DFT results

## C7H13BF3N in P21/m
r²SCAN+rVV10 results
electron occupation of the 2p subshell per carbon atom: 3.0
normalized first moment of the occupied C 2p projected density of states about the VBM: -3.13 eV
electron occupation of the 1s subshell per hydrogen atom: 0.7
normalized first moment of the occupied H 1s projected density of states about the VBM: -3.60 eV
electron occupation of the 2p subshell per boron atom: 0.9
normalized first moment of the occupied B 2p projected density of states about the VBM: -5.18 eV

## CsCl-type HgHo
DFT-r2SCAN results
electron occupation of the 5d subshell per holmium atom: 2.4
DOS-weighted average of E − E_F over occupied Ho 5d states: -2.25 eV
electron occupation of the 5d subshell per mercury atom: 9.8
DOS-weighted average of E − E_F over occupied Hg 5d states: -7.87 eV

## CoNi₂Se₄ in C2/m
DFT-r2SCAN results
electron occupation of the 3d subshell per nickel atom: 8.6
DOS-weighted average of E − E_F over occupied Ni 3d states: -2.62 eV
electron occupation of the 3d subshell per cobalt atom: 7.8
DOS-weighted average of E − E_F over occupied Co 3d states: -2.02 eV
electron occupation of the 4p subshell per selenium atom: 4.5
DOS-weighted average of E − E_F over occupied Se 4p states: -4.08 eV

## BaPt2Al5 in Immm
DFT-r2SCAN results
electron occupation of the 5p subshell per barium atom: 5.9
DOS-weighted average of E − E_F over occupied Ba 5p states: -13.27 eV
electron occupation of the 5d subshell per platinum atom: 9.1
DOS-weighted average of E − E_F over occupied Pt 5d states: -4.40 eV
electron occupation of the 3p subshell per aluminum atom: 2.2
DOS-weighted average of E − E_F over occupied Al 3p states: -3.40 eV

## Mg2ZrZn in P4mm
DFT-r2SCAN results
electron occupation of the 4d subshell per zirconium atom: 3.6
DOS-weighted average of E − E_F over occupied Zr 4d states: -1.33 eV
electron occupation of the 3d subshell per zinc atom: 10
DOS-weighted average of E − E_F over occupied Zn 3d states: -7.40 eV

## ordered SrSe₀.₅S₀.₅ in R3̄m
r²SCAN+rVV10 results
electron occupation of the 4p subshell per selenium atom: 5.5
normalized first moment of the occupied Se 4p projected density of states about the VBM: -1.06 eV
electron occupation of the 3p subshell per sulfur atom: 5.5
normalized first moment of the occupied S 3p projected density of states about the VBM: -1.37 eV

## C₂H₆N₂S in P1̄
r²SCAN+rVV10 results
electron occupation of the 2p subshell per carbon atom: 2.5
normalized first moment of the occupied C 2p projected density of states about the VBM: -5.58 eV
electron occupation of the 1s subshell per hydrogen atom: 0.6
normalized first moment of the occupied H 1s projected density of states about the VBM: -6.32 eV
electron occupation of the 2p subshell per nitrogen atom: 3.8
normalized first moment of the occupied N 2p projected density of states about the VBM: -5.70 eV

## C₈H₁₉N₃O₂SSn₂ in P1̄
r²SCAN+rVV10 results
electron occupation of the 3p subshell per sulfur atom: 4.5
normalized first moment of the occupied S 3p projected density of states about the VBM: -1.23 eV

## NO₂BrF₄ in Pnma
r²SCAN+rVV10 results
electron occupation of the 2p subshell per nitrogen atom: 2.4
normalized first moment of the occupied N 2p projected density of states about the VBM: -7.83 eV
electron occupation of the 4p subshell per bromine atom: 2.2
normalized first moment of the occupied Br 4p projected density of states about the VBM: -5.76 eV
electron occupation of the 2p subshell per oxygen atom: 4.1
normalized first moment of the occupied O 2p projected density of states about the VBM: -4.60 eV

## Pd₂Ni₂Ti₂ZrAs₄ in Pm
DFT-r2SCAN results
electron occupation of the 4d subshell per zirconium atom: 3.1
DOS-weighted average of E − E_F over occupied Zr 4d states: -3.04 eV
electron occupation of the 3d subshell per titanium atom: 2.9
DOS-weighted average of E − E_F over occupied Ti 3d states: -2.23 eV
electron occupation of the 3d subshell per nickel atom: 8.9
DOS-weighted average of E − E_F over occupied Ni 3d states: -2.23 eV

## IrCrGaO₆ in P4₂nm
r²SCAN+U results
electron occupation of the 5d subshell per iridium atom: 6.3
normalized first moment of the occupied Ir 5d projected density of states about the VBM: -4.23 eV
electron occupation of the 2p subshell per oxygen atom: 4.8
normalized first moment of the occupied O 2p projected density of states about the VBM: -3.84 eV

## In₃SBr₇ in P3m1
r²SCAN+rVV10 results
electron occupation of the 5s subshell per indium atom: 0.9
normalized first moment of the occupied In 5s projected density of states about the VBM: -5.34 eV
electron occupation of the 5p subshell per indium atom: 1.5
electron occupation of the 3p subshell per sulfur atom: 4.6
normalized first moment of the occupied S 3p projected density of states about the VBM: -1.30 eV
electron occupation of the 4p subshell per bromine atom: 5.3

## CoMn₃As₂ in P4̄m2
DFT-r2SCAN results
electron occupation of the 3d subshell per manganese atom: 5.6
DOS-weighted average of E − E_F over occupied Mn 3d states: -3.59 eV
electron occupation of the 3d subshell per cobalt atom: 7.9
DOS-weighted average of E − E_F over occupied Co 3d states: -2.48 eV
electron occupation of the 4s subshell per arsenic atom: 1.7
DOS-weighted average of E − E_F over occupied As 4s states: -12.55 eV

## ReK₂Br₄F₂ in C2/m
r²SCAN+rVV10 results
electron occupation of the 3p subshell per potassium atom: 6.0
normalized first moment of the occupied K 3p projected density of states about the VBM: -12.98 eV
electron occupation of the 5d subshell per rhenium atom: 4.9
normalized first moment of the occupied Re 5d projected density of states about the VBM: -3.12 eV
electron occupation of the 4p subshell per bromine atom: 5.4
normalized first moment of the occupied Br 4p projected density of states about the VBM: -2.64 eV

## In₉Co₄Y₁₁ in Cmmm
DFT-r2SCAN results
electron occupation of the 4d subshell per yttrium atom: 2.1
DOS-weighted average of E − E_F over occupied Y 4d states: -1.99 eV
electron occupation of the 3d subshell per cobalt atom: 7.8
DOS-weighted average of E − E_F over occupied Co 3d states: -2.26 eV
electron occupation of the 5s subshell per indium atom: 1.1
DOS-weighted average of E − E_F over occupied In 5s states: -5.93 eV

## OsCoPbO₆ in P312
r²SCAN+U results
electron occupation of the 5d subshell per osmium atom: 4.9
normalized first moment of the occupied Os 5d projected density of states about the VBM: -5.70 eV
electron occupation of the 2p subshell per oxygen atom: 4.8
normalized first moment of the occupied O 2p projected density of states about the VBM: -4.04 eV

## La4Co4Ga in C2/m
DFT-r2SCAN results
electron occupation of the 4s subshell per gallium atom: 1.2
DOS-weighted average of E − E_F over occupied Ga 4s states: -6.71 eV
electron occupation of the 4p subshell per gallium atom: 2.3
DOS-weighted average of E − E_F over occupied Ga 4p states: -2.31 eV

## Nb₅Sc in Cmmm
DFT-r2SCAN results
electron occupation of the 3d subshell per scandium atom: 1.8
DOS-weighted average of E − E_F over occupied Sc 3d states: -1.28 eV
electron occupation of the 4d subshell per niobium atom: 4.3
DOS-weighted average of E − E_F over occupied Nb 4d states: -1.63 eV

## LaCaGe in P6̄2m
DFT-r2SCAN results
electron occupation of the 4p subshell per germanium atom: 3.5
DOS-weighted average of E − E_F over occupied Ge 4p states: -1.58 eV

## KAgS2O7 in P-1
DFT-r2SCAN results
electron occupation of the 3p subshell per potassium atom: 6.0
normalized first moment of the occupied K 3p projected density of states about the VBM: -11.87 eV
electron occupation of the 4d subshell per silver atom: 9.9
normalized first moment of the occupied Ag 4d projected density of states about the VBM: -1.05 eV
electron occupation of the 3p subshell per sulfur atom: 1.2
normalized first moment of the occupied S 3p projected density of states about the VBM: -6.85 eV

## Ba8Te4Se3S in R-3m
r²SCAN+rVV10 results
electron occupation of the 4p subshell per selenium atom: 5.5
normalized first moment of the occupied Se 4p projected density of states about the VBM: -1.29 eV
electron occupation of the 3p subshell per sulfur atom: 5.5
normalized first moment of the occupied S 3p projected density of states about the VBM: -1.36 eV

## CoNb₆As₂ in P6̄2m
DFT-r2SCAN results
electron occupation of the 4p subshell per arsenic atom: 3.5
DOS-weighted average of E − E_F over occupied As 4p states: -4.89 eV

## Sc₄BiTeSe₂ in P2/m
DFT-r2SCAN results
electron occupation of the 6s subshell per bismuth atom: 1.7
DOS-weighted average of E − E_F over occupied Bi 6s states: -11.44 eV
electron occupation of the 6p subshell per bismuth atom: 4.0
DOS-weighted average of E − E_F over occupied Bi 6p states: -2.79 eV
electron occupation of the 3d subshell per scandium atom: 1.9
DOS-weighted average of E − E_F over occupied Sc 3d states: -2.81 eV

## ZnPd₆As in P4/mmm
DFT-r2SCAN results
electron occupation of the 4d subshell per palladium atom: 9.3
DOS-weighted average of E − E_F over occupied Pd 4d states: -2.69 eV
electron occupation of the 3d subshell per zinc atom: 10
DOS-weighted average of E − E_F over occupied Zn 3d states: -6.91 eV
electron occupation of the 4s subshell per arsenic atom: 1.8
DOS-weighted average of E − E_F over occupied As 4s states: -11.10 eV

## ordered Rb₀.₅K₁.₅SeO₄ in P3̄m1
DFT-r2SCAN results
electron occupation of the 2p subshell per oxygen atom: 5.0
normalized first moment of the occupied O 2p projected density of states about the VBM: -1.64 eV

## SnIn₅Mg₆ in Cmmm
DFT-r2SCAN results
electron occupation of the 5s subshell per indium atom: 1.5
DOS-weighted average of E − E_F over occupied In 5s states: -5.43 eV
electron occupation of the 5p subshell per indium atom: 2.8
DOS-weighted average of E − E_F over occupied In 5p states: -3.05 eV
electron occupation of the 5s subshell per tin atom: 1.7
DOS-weighted average of E − E_F over occupied Sn 5s states: -7.20 eV

## TcLiRbBr₆ in P3̄1c
r²SCAN+rVV10 results
electron occupation of the 4p subshell per rubidium atom: 6.0
normalized first moment of the occupied Rb 4p projected density of states about the VBM: -9.43 eV
electron occupation of the 4d subshell per technetium atom: 5.3
normalized first moment of the occupied Tc 4d projected density of states about the VBM: -2.63 eV
electron occupation of the 4p subshell per bromine atom: 5.4
normalized first moment of the occupied Br 4p projected density of states about the VBM: -1.59 eV

## C₁₇H₁₆BrNO₃S in P1̄
r²SCAN+rVV10 results
electron occupation of the 2p subshell per carbon atom: 2.8
normalized first moment of the occupied C 2p projected density of states about the VBM: -5.13 eV
electron occupation of the 1s subshell per hydrogen atom: 0.7
normalized first moment of the occupied H 1s projected density of states about the VBM: -5.80 eV
electron occupation of the 2p subshell per oxygen atom: 4.7
normalized first moment of the occupied O 2p projected density of states about the VBM: -4.09 eV

## HfZr3Bi2 in Cmmm
DFT-r2SCAN results
electron occupation of the 5d subshell per hafnium atom: 3.2
DOS-weighted average of E − E_F over occupied Hf 5d states: -1.29 eV
electron occupation of the 4d subshell per zirconium atom: 3.2
DOS-weighted average of E − E_F over occupied Zr 4d states: -1.73 eV
electron occupation of the 6s subshell per bismuth atom: 1.6
DOS-weighted average of E − E_F over occupied Bi 6s states: -11.78 eV

## ScCaB₁₂ in P4/mmm
DFT-r2SCAN results
electron occupation of the 3d subshell per scandium atom: 1.5
DOS-weighted average of E − E_F over occupied Sc 3d states: -2.82 eV
electron occupation of the 2p subshell per boron atom: 2.5
DOS-weighted average of E − E_F over occupied B 2p states: -5.51 eV

## ErPdTl in P-62m
DFT-r2SCAN results
electron occupation of the 6p subshell per thallium atom: 2.2
DOS-weighted average of E − E_F over occupied Tl 6p states: -2.36 eV

## Pt₂Ge₃ in Pnma
DFT-r2SCAN results
electron occupation of the 5d subshell per platinum atom: 8.9
DOS-weighted average of E − E_F over occupied Pt 5d states: -4.06 eV
electron occupation of the 4s subshell per germanium atom: 1.5
DOS-weighted average of E − E_F over occupied Ge 4s states: -8.63 eV
electron occupation of the 4p subshell per germanium atom: 2.6
DOS-weighted average of E − E_F over occupied Ge 4p states: -3.80 eV